Calculated properties

The band of the Si-O stretch of OH bonded to Si (mixed with the bend of OH bonded to Si; motion of the slab's own bonds; 5 modes per cell) at the reacting site before the step O-H* + HfBr4 → O-HfBr3* + HBr on hydroxylated (101) face of α-cristobalite SiO₂ with 4.9 OH nm⁻² present as single silanols (supercell cross-section 1.6 nm²) was studied in rev-vdW-DF2, where its bond length averaged over the stretching bonds equals 1.645 Å.
the reaction TiCpCl* → TiCl* + (Cp)* on Al-terminated γ-TiAl(110) was studied in harmonic transition-state theory on rev-vdW-DF2 (remark: this method missed its lab check on barriers; the saddle has no imaginary mode on a rigid slab), where its log10(k_1/s⁻¹), forward step, T = 200 °C equals -4.9, its log10(k_1/s⁻¹), forward step, T = 300 °C equals -1.6, its log10(k_1/s⁻¹), forward step, T = 400 °C equals 0.6 and its log10(k_rev/s⁻¹) at 300 °C, per site at unit coverages equals 9.7.
Within HSE06-D3(BJ)//r²SCAN+rVV10, the etch step (*Si)SiF3 + HF(g) + NH3(g) → *SiH + NH3(g) + SiF4(g) (HF breaking the last Si-Si back bond, with NH3 as the proton's relay; once the site has reacted with 2 HF) on H-terminated Si(111) with one H per top-layer Si atom (1.15 nm^2 surface supercell) (remark: not checked against measurements) is found to have an E_coads of both molecules before reaction (negative if bound) of -0.90 eV, a reaction energy at infinite separation of both reactants and products of -1.55 eV, a reaction energy with products still adsorbed, relative to the separated reactants of -1.97 eV and an E_des of both gaseous products of 0.42 eV.
Within harmonic transition-state theory on r²SCAN+rVV10//rev-vdW-DF2, the reaction TiCp(NH)Cl2* → Ti(HCl)CpNCl* on N/Ti-terminated TiN(100) (remark: the same calculation in rev-vdW-DF2 missed its lab check on barriers; only an estimate, as no saddle converged) is found to have a log10(k_1/s⁻¹), forward step, T = 200 °C of -14.3, a log10(k_1/s⁻¹), forward step, T = 300 °C of -9.2, a log10(k_1/s⁻¹), forward step, T = 400 °C of -5.6 and a log10 of the reverse rate constant in s⁻¹ at 300 °C of 13.1.
Within r²SCAN, an O atom (bonded to 1 In and 2 Ga; 2.87 Å from the defect) at an O vacancy (charge +2; the missing O was bonded to 3 Ga; nearest metals Ga at 1.7 Å, Ga at 2.1 Å, Ga at 2.2 Å, Ga at 2.4 Å and Ga at 3.2 Å) in a-In-Ga-O (cation ratio In:Ga = 1:5) (remark: not checked against measurements; a learned potential made the glass; without the cell's charged background, about 0.2 eV higher per unit of positive charge; with the core hole its sign may differ) is found to have an initial-state chemical shift of the O 1s binding energy from its mean in the defect-free film of 0.47 eV and an initial-state O 1s core-level shift (CLS) from the same atom's binding energy in the pristine structure of 0.53 eV.
Within r²SCAN, a H dopant on an O site (H_O) in wurtzite BeO (q = -1, H displaced from the lattice site on relaxation, similar to a vacancy–interstitial complex) is found to have an on-site spring constant k_min of hydrogen in the most compliant direction of 7.8 eV/Å², a middle eigenvalue of the on-site force-constant matrix of H of 10.0 eV/Å² and a maximum principal value of the onsite force-constant tensor Φ_ii of the hydrogen atom of 20.5 eV/Å².
Within scalar-relativistic r²SCAN, a two-atom system of uncharged Cl and Zn in free space (lowest state found, E_int/V_nn, with V_nn the nuclear repulsion energy) (remark: not checked against measurements) is found to have a screening function at r = 1.1 Å of 0.00673, a screening function at r = 1.2 Å of 0.00464, a screening function at r = 1.3 Å of 0.00306, a screening function at r = 1.4 Å of 0.00189, a screening function at r = 1.5 Å of 0.00103 and a screening function at r = 1.6 Å of 0.000411.
Within r²SCAN, a Zn atom (bonded to 3 O and 1 H; to 4 O without the defect; 1.77 Å from the defect) at an O vacancy holding one H (charge -1; as H on metal; the missing O was bonded to 1 Ga and 3 Zn; nearest metals Ga at 1.7 Å, Zn at 1.8 Å, Zn at 2.1 Å, Ga at 3.7 Å and In at 3.7 Å) in low-density non-crystalline InGaZnO₄ (mass density 4.75 g/cm³) (remark: not checked against measurements; a learned potential made the glass; it may ionize in a larger cell; metals trap two of the electrons, and in HSE06 such forms are almost never as stable as charge +1; without the cell's charged background, about 0.2 eV higher per unit of positive charge; with the core hole its sign may differ) is found to have an initial-state chemical shift of the Zn 1s binding energy from its mean in the defect-free film of 0.48 eV and an initial-state Zn 1s core-level shift (CLS) from the same atom's binding energy in the pristine structure of 0.76 eV.
an intermediate formed when RhF₆ undergoes gas-phase ligand exchange with Al(CH₃)₃ to yield Rh(CH₃)F₅ and Al(CH₃)₂F (quartet, whose only reacting bonds are the old Rh-F and the new Al-F) was studied in PW6B95-D3(BJ)//ωB97X-D3(BJ) (remark: not checked against measurements), where its enthalpy minus the summed enthalpies of the isolated reactants, all at 298 K equals -374.5 kJ mol⁻¹.
CH₃CH(CH₂)OH(a) → CH₃CH(CH)OH(a) + H(a) on the Co(0001) facet was studied in RPBE//rev-vdW-DF2, where its forward barrier E_a,fwd, referenced to the adsorbed reactant equals 0.60 eV.
Within PBE0-D3(BJ)/SMD//B3LYP-D4, the cleavage of the Si–Si bond in the Si cluster model SiH₂(SiH₃)-SiH₃ by aqueous HF₂⁻ (associative pathway, 3 additional explicit waters, etchant concentration 1 mol/L) (remark: this method missed its lab check; rough, as its top isn't a saddle) is found to have a Δ‡G at 25 °C (greatest increase from the reactants or any preceding local minimum) of 116.9 kJ mol⁻¹ and a log10 of the reaction rate per bond in 1/s from the Eyring equation at 25 °C with 1 M etchant of -7.7.
gaseous PMe2(OtBu) was studied in PBE0-D3(BJ), where its dipole moment equals 0.31 D, its energy of the highest occupied molecular orbital equals -6.24 eV, its calculated HOMO–LUMO gap equals 6.08 eV, its ZPVE equals 528.8 kJ mol⁻¹, its standard molar entropy at 298 K equals 426 J/(mol K) and its harmonic frequency of the mode with the highest IR intensity equals 990 1/cm.
solid Ru(C9H11O)(C5H5) (C9H11O has SMILES CCCC([O-])=C1C=CC=C1) (molecular crystal, space group P212121, 4 formula units per primitive cell, hypothetical packing copied from the Fe analogue) was studied in PBE0-D4//rev-vdW-DF2 (remark: the same calculation in rev-vdW-DF2 missed its lab check on differences between like compounds), where its sublimation energy at 0 K without ZPE equals 102.1 kJ mol⁻¹, its heat of sublimation at 298 K (approximated as static energy − 2RT) equals 97.1 kJ mol⁻¹ and its DFT-D4 dispersion term in the electronic sublimation energy equals 105.8 kJ mol⁻¹.
(Y, Sb) co-doped rutile TiO₂ with 1 Y and 1 Sb on Ti sites in 8 formula units (minimum-energy configuration among those examined, no residual stress, sp. gr. C2, rutile parent-cell axes (a ≤ b)) was studied in LDA (remark: not checked against measurements; functionals disagree on whether it's polar; the cell is polar, so this may be a frozen ferroelectric's response; undoped rutile TiO2 comes out much too soft; includes local shifts around the defects), where its ionic polarisation using formal charges equals 4.7 μC/cm².
thermal ALD of Ir on Ir(111) from Ir(acac)(CO)2, then O2, then NH3 (doses: 10 Pa for 2 s then 100 Pa for 10 s then 100 Pa for 10 s, with 5 s purges, acac: acetylacetonate) was studied in a mean-field microkinetic model on r²SCAN+rVV10//rev-vdW-DF2 (worse than guessing on published processes) (remark: this model missed its lab check; the model has no sink for the precursor's carbon, so any that stays limits growth; self-limited growth), where its net areal density of Ir atoms added per cycle at 200 °C equals 1.6 atoms/nm² and its net areal density of Ir atoms added per cycle at 300 °C equals 3.4 atoms/nm².
the reaction MoO(OH)Cl2* → MoO2Cl2* + H* on Si-terminated Mo5Si3(110) was studied in harmonic transition-state theory on rev-vdW-DF2 (remark: this method missed its lab check on barriers; a lower path, on which other bonds change too, may exist; the barrier may be far too high, as the path may not begin at the reactant's lowest pose), where its log10(k_rev/s⁻¹) at 300 °C, per site at unit coverages equals 2.6.
Within rev-vdW-DF2, the reaction Ru(cymene)(chd)* → Ru(cyclo[CH2CHCHCHCHCH])(cymene)* + H* on Ru(0001) precovered with 5.0 H per nm² (1.59 nm² cell, chd: 1,3-cyclohexadiene, cymene: p-cymene) (remark: the search may have missed a lower arrangement of the layer) is found to have a C-H separation at the saddle point for the dissociating bond of 1.54 Å, a rigid-slab imaginary frequency at the first-order saddle point, given as a positive number of 899 1/cm, a Bader charge on the adsorbate in the transition state (net) of 0.04 e and a ZPE difference between transition state and initial state of -0.11 eV.
Within LAK ΔSCF on r²SCAN geometries, the mean line of the regular Zr atoms 3 to 5.5 Å from the metal in the amorphous ZrO2 in a stack of amorphous ZrO2 between Pt(111) electrodes (remark: one small model of the interface; the oxide's binding energies are probably too high) is found to have a Zr 3d chemical shift with respect to ZrF₄ vapour (solid's binding energy from the Fermi level, vapour's from the vacuum level) of -9.58 eV.
Within r²SCAN+rVV10, HfCp(NMe2)3 adsorbed on Ge(100)-(2×1), with one H on each dimer atom (molecular adsorbate, areal density 0.78 nm⁻²) is found to have a net atoms-in-molecules (Bader) charge on the adsorbate of -0.01 e and an E_vac(after adsorption) − E_vac(before adsorption) of -0.20 eV.
Within r²SCAN with HSE06 band edges, interstitial Ta in rutile GeO2 (space group P42/mnm) (in the growth that favours it most, with chemical potentials relative to the elements of -4 eV for Ta) (remark: a lower state may be missing; not converged with the cell's size; not checked against measurements) is found to have a formation energy E_f of the defect with charge +2 for a Fermi level at the top of the valence band of 2.93 eV.
Within r²SCAN with HSE06 band edges, a P dopant on a Li site (P_Li) in ferroelectric TaLiO₃ (space group R3c) (Δμ_i = 0 for all elements, relative to the elemental phases) (remark: not checked against measurements) is found to have a defect formation energy at mid-gap of 0.97 eV and a ground-state defect charge for E_F − E_V = E_g/2 of 4 e.
hydrolytic Si–N scission mediated by aqueous HF in a SiF₃-NHSiH₃ cluster representing silicon nitride (associative pathway, 3 additional explicit waters, etchant concentration 1 mol/L) was studied in ωB97M-V/C-PCM//B3LYP-D4 (remark: this method missed its lab check), where its ΔG(separated reactants → reactant complex) at 25 °C equals 36.1 kJ mol⁻¹, its Gibbs energy change from the separated reactants to the first intermediate (adduct) at 25 °C equals 32.5 kJ mol⁻¹, its ΔG‡ of TS2 (4 H transfers) measured from the separated reactants at 25 °C equals 34.2 kJ mol⁻¹, its Gibbs energy ΔG of the 2nd intermediate (addition complex) relative to the infinitely separated reactants at 25 °C equals -4.5 kJ mol⁻¹ and its relative Gibbs energy of the post-reaction complex (25 °C, separated reactants as zero) equals -37.2 kJ mol⁻¹.
Within DLPNO-CCSD(T)/CBS//B3LYP-D4 plus ωB97M-V/SMD solvation, the solution-phase reaction HF + SiF(OH)₂(OSiF₃) → SiF₄ + SiF(OH)₃ (solvent: water) (1 M undissociated species in pure water, implicit solvent only) (remark: checked against only a few measurements; the continuum hydrates HF too weakly) is found to have a Δ_rG(25 °C) of -15.8 kJ mol⁻¹.
One impact of a neutral 25 eV Ar atom on Cl-terminated Si₀.₅Ge₀.₅(100)-(2×1) (one Cl per dimer atom) (incident along the normal, aimed at a point 0.1 Å from the highest atom, which is Cl, on a line that passes 0.10 Å from Cl 2.0 Å above the top and 0.75 Å from Ge at the top, slab at 0 K, depths below the host's highest atom, negative above it) was studied in r²SCAN molecular dynamics (remark: one trajectory, not a mean), where its kinetic energy carried by the projectile 63.9 fs into the trajectory equals 1.56 eV and its kinetic energy carried by the projectile 87.5 fs into the trajectory equals 1.56 eV.